Calculated properties

| Compound | System | Method | Remark | Result |
|---|---|---|---|---|
| amorphous Si₃N₄ with surface densities of 4.3 NH₂ and 4.3 NH per nm² | reaction N-H* + HfCl4 → N-HfCl3* + HCl at a full inhibitor layer of (3-aminopropyl)triethoxysilane (bound by APTES → SiC9H22NO3* + H*; 1.7 per nm²), less one molecule per cell,, 1.16 nm² cell, gas at 10 Pa | transition-state theory on ωB97M-V//r2SCAN+rVV10 | not checked against measurements; an unconfirmed saddle; its edge-sharing tetrahedra may be unusually reactive; one patch of a glass that a learned potential made; the separated products may be too high; the slab has a lower form; with estimated vibrations | common logarithm of the net per-site reaction rate in s⁻¹ at 150 °C, competition from other reactions ignored -0.5; common logarithm of the net per-site reaction rate in s⁻¹ at 250 °C, competition from other reactions ignored 2.8; common logarithm of the net per-site reaction rate in s⁻¹ at 350 °C, competition from other reactions ignored 4.0 |
| a-Al₂O₃ (7.2 OH/nm²) | reaction O-H* + InCp → O-In* + CpH (InCp = (cyclopentadienyl)indium) at a full inhibitor layer of (dimethylamino)trimethylsilane (bound by SiMe3(NMe2) + H* → SiC3H9* + C2H7N; 2.7 per nm²), less one molecule per cell,, 1.11 nm² cell, gas at 10 Pa | transition-state theory on ωB97M-V//r2SCAN+rVV10 | not checked against measurements; one patch of a glass that a learned potential made; the slab has a lower form; with estimated vibrations | common logarithm of the net per-site reaction rate in s⁻¹ at 150 °C, competition from other reactions ignored 0.2; common logarithm of the net per-site reaction rate in s⁻¹ at 250 °C, competition from other reactions ignored 0.2; common logarithm of the net per-site reaction rate in s⁻¹ at 350 °C, competition from other reactions ignored 0.3 |
| clean copper (100) surface | reaction [C6H6N]* + Ru(EtCp)2 → EtCp* + [C6H6N]Ru(EtCp) (Ru(EtCp)2 = bis(ethylcyclopentadienyl)ruthenium) at a full inhibitor layer of aniline (bound by aniline → C6H6N* + ½ H2; 3.9 per nm²), 1.01 nm² cell, gas at 10 Pa | transition-state theory on rev-vdW-DF2//r2SCAN+rVV10 | not checked against measurements; a higher saddle may lie on the way; a surface atom is drawn up, over an unknown barrier; an inhibitor lifts off the surface, over an unknown barrier; crowded by its periodic images; from a constrained structure, not a true saddle; the true top may be higher; with estimated vibrations | common logarithm of the net per-site reaction rate in s⁻¹ at 150 °C, competition from other reactions ignored -40.5; common logarithm of the net per-site reaction rate in s⁻¹ at 250 °C, competition from other reactions ignored -32.9; common logarithm of the net per-site reaction rate in s⁻¹ at 350 °C, competition from other reactions ignored -27.7 |
| clean ruthenium (0001) surface | reaction Ru(tmm)(CO)3 → Ru(tmm)(CO)2* + CO* (Ru(tmm)(CO)3 = tricarbonyl(trimethylenemethane)ruthenium) at a full inhibitor layer of butyl(dimethylamino)dimethylsilane (bound by SiMe2(nBu)(NMe2) → SiC8H20N* + ½ H2; 1.9 per nm²), less one molecule per cell,, 1.57 nm² cell, gas at 10 Pa | transition-state theory on r2SCAN+rVV10 | not checked against measurements; the product can fall back, so it assumes a further step that takes 1 s; with estimated vibrations | common logarithm of the net per-site reaction rate in s⁻¹ at 150 °C, competition from other reactions ignored -1.8; common logarithm of the net per-site reaction rate in s⁻¹ at 250 °C, competition from other reactions ignored -1.4; common logarithm of the net per-site reaction rate in s⁻¹ at 350 °C, competition from other reactions ignored -1.2 |
| a-SiO₂ (4.1 OH/nm²) | reaction RuCpEt(CO)2 → Ru(C5H5)Et(CO)* + CO (RuCpEt(CO)2 = dicarbonyl(cyclopentadienyl)(ethyl)ruthenium) at a full inhibitor layer of acetic acid (bound by AcOH + OH* → C2H3O2* + H2O; 3.4 per nm²), less one molecule per cell,, 1.45 nm² cell, gas at 10 Pa | transition-state theory on HSE06-D3(BJ)//r2SCAN+rVV10 | not checked against measurements; an unconfirmed saddle; one patch of a glass that a learned potential made; the separated products may be too high; the slab has a lower form; with estimated vibrations | common logarithm of the net per-site reaction rate in s⁻¹ at 150 °C, competition from other reactions ignored -20.1; common logarithm of the net per-site reaction rate in s⁻¹ at 250 °C, competition from other reactions ignored -16.5; common logarithm of the net per-site reaction rate in s⁻¹ at 350 °C, competition from other reactions ignored -14.0 |
| bare W(110) | reaction AlMe2(OiPr) → AlC4H10O* + CH3* (AlMe2(OiPr) = isopropoxodimethylaluminium) at a full inhibitor layer of aniline (bound by aniline → C6H6N* + ½ H2; 2.7 per nm²), 1.48 nm² cell, gas at 10 Pa | transition-state theory on r2SCAN+rVV10 | not checked against measurements; an unconfirmed saddle; the inhibitors move aside, over an unknown barrier; the product can fall back, so it assumes a further step that takes 1 s; the top may be a constrained point on the way into the layer; with estimated vibrations | common logarithm of the net per-site reaction rate in s⁻¹ at 150 °C, competition from other reactions ignored -9.6; common logarithm of the net per-site reaction rate in s⁻¹ at 250 °C, competition from other reactions ignored -10.2; common logarithm of the net per-site reaction rate in s⁻¹ at 350 °C, competition from other reactions ignored -11.0 |
| a-HfO₂ (6.7 OH/nm²) | reaction O-H* + InCp → O-In* + CpH (InCp = (cyclopentadienyl)indium) at a full inhibitor layer of (dimethylamino)trimethylsilane (bound by SiMe3(NMe2) + H* → SiC3H9* + C2H7N; 2.5 per nm²), less one molecule per cell,, 1.19 nm² cell, gas at 10 Pa | transition-state theory on HSE06-D3(BJ)//r2SCAN+rVV10 | not checked against measurements; one patch of a glass that a learned potential made; with estimated vibrations | common logarithm of the net per-site reaction rate in s⁻¹ at 150 °C, competition from other reactions ignored 1.3; common logarithm of the net per-site reaction rate in s⁻¹ at 250 °C, competition from other reactions ignored 1.1; common logarithm of the net per-site reaction rate in s⁻¹ at 350 °C, competition from other reactions ignored 1.1 |
| TiN (100), bare | reaction [C4H7O2]* + Ru(tmm)(CO)3 → [C4H7O2]Ru(tmm)(CO)2* + CO (Ru(tmm)(CO)3 = tricarbonyl(trimethylenemethane)ruthenium) at a full inhibitor layer of butanoic acid (bound by nPrCOOH → C4H7O2* + ½ H2; 5.6 per nm²), less one molecule per cell,, 1.78 nm² cell, gas at 10 Pa | transition-state theory on rev-vdW-DF2//r2SCAN+rVV10 | not checked against measurements; from a constrained structure, not a true saddle; its electronic state is in doubt; the final products' energy is unknown; with estimated vibrations | common logarithm of the net per-site reaction rate in s⁻¹ at 150 °C, competition from other reactions ignored -55.5; common logarithm of the net per-site reaction rate in s⁻¹ at 250 °C, competition from other reactions ignored -45.3; common logarithm of the net per-site reaction rate in s⁻¹ at 350 °C, competition from other reactions ignored -38.4 |
| clean molybdenum (110) surface | reaction MoF6 → MoF4* + F* + F* at a full inhibitor layer of butanal (bound by butanal → C4H7O* + ½ H2; 5.9 per nm²), less one molecule per cell,, 1.54 nm² cell, gas at 10 Pa | transition-state theory on r2SCAN+rVV10 | not checked against measurements; from a constrained structure, not a true saddle; the adsorbed precursor is ionized, so this holds only at about one per cell; the inhibitors move aside, over an unknown barrier; the rate leaves out the wait in a deeper state, so may be far too fast; the top may be a constrained point on the way into the layer; with estimated vibrations | common logarithm of the net per-site reaction rate in s⁻¹ at 250 °C, competition from other reactions ignored 4.2; common logarithm of the net per-site reaction rate in s⁻¹ at 400 °C, competition from other reactions ignored 4.1; common logarithm of the net per-site reaction rate in s⁻¹ at 550 °C, competition from other reactions ignored 4.1 |
| amorphous TiO2 with 4.1 OH per nm², carrying the product of Mo(C6H6)2 → Mo(C6H6)* + C6H6 | reaction Mo(C6H6)* + H2 → Mo(H2)* + C6H6 (with the co-reactant's H-H bond parted), 1.46 nm² cell, gas at 10 Pa | transition-state theory on r2SCAN+rVV10 | not checked against measurements; a lower path may exist; a spin crossing wasn't calculated; one patch of a glass that a learned potential made; the adsorbed product is no minimum; the precursor's own reaction is doubtful | common logarithm of the net per-site reaction rate in s⁻¹ at 150 °C, competition from other reactions ignored -6.9; common logarithm of the net per-site reaction rate in s⁻¹ at 250 °C, competition from other reactions ignored -4.2; common logarithm of the net per-site reaction rate in s⁻¹ at 350 °C, competition from other reactions ignored -2.6; common logarithm of the net per-site reaction rate in s⁻¹ at 450 °C, competition from other reactions ignored -1.8 |
| clean platinum (111) surface | reaction MoO2Cl2 → MoO2Cl* + Cl* at a full inhibitor layer of butylphosphonic acid (bound by BuPO3H2 → PC4H10O3* + ½ H2; 4.8 per nm²), less one molecule per cell,, 1.67 nm² cell, gas at 10 Pa | transition-state theory on r2SCAN+rVV10 | not checked against measurements; an unconfirmed saddle; the product can fall back, so it assumes a further step that takes 1 s; the reference layer relaxed to a lower form; with estimated vibrations | common logarithm of the net per-site reaction rate in s⁻¹ at 250 °C, competition from other reactions ignored -2.3; common logarithm of the net per-site reaction rate in s⁻¹ at 400 °C, competition from other reactions ignored -2.2; common logarithm of the net per-site reaction rate in s⁻¹ at 550 °C, competition from other reactions ignored -4.0 |
| Si(100)-2×1 fully covered by H–Si–Si–NH₂ dimers with the same orientation along the row | reaction [C4H9S]* + Ru(EtCp)2 → EtCp* + [C4H9S]Ru(EtCp) (Ru(EtCp)2 = bis(ethylcyclopentadienyl)ruthenium) at a full inhibitor layer of butanethiol (bound by BuSH + NH2* → C4H9S* + NH3; 3.4 per nm²), 1.18 nm² cell, gas at 10 Pa | transition-state theory on rev-vdW-DF2//r2SCAN+rVV10 | not checked against measurements; from a constrained structure, not a true saddle; the final products' energy is unknown; with estimated vibrations | common logarithm of the net per-site reaction rate in s⁻¹ at 150 °C, competition from other reactions ignored -55.2; common logarithm of the net per-site reaction rate in s⁻¹ at 250 °C, competition from other reactions ignored -45.3; common logarithm of the net per-site reaction rate in s⁻¹ at 350 °C, competition from other reactions ignored -38.6 |
| clean cobalt (0001) surface | reaction CCTBA → Co2(CO)5(C6H10)* + CO* (CCTBA = dicobalt hexacarbonyl tert-butylacetylene), 1.47 nm² cell, gas at 10 Pa | transition-state theory on rev-vdW-DF2//r2SCAN+rVV10 | this method missed its lab check on sticking probabilities; from a constrained structure, not a true saddle; the product can fall back, so it assumes a further step that takes 1 s; with estimated vibrations | common logarithm of the net per-site reaction rate in s⁻¹ at 150 °C, competition from other reactions ignored -1.5; common logarithm of the net per-site reaction rate in s⁻¹ at 250 °C, competition from other reactions ignored -1.0; common logarithm of the net per-site reaction rate in s⁻¹ at 350 °C, competition from other reactions ignored -0.6; common logarithm of the net per-site reaction rate in s⁻¹ at 450 °C, competition from other reactions ignored -0.3 |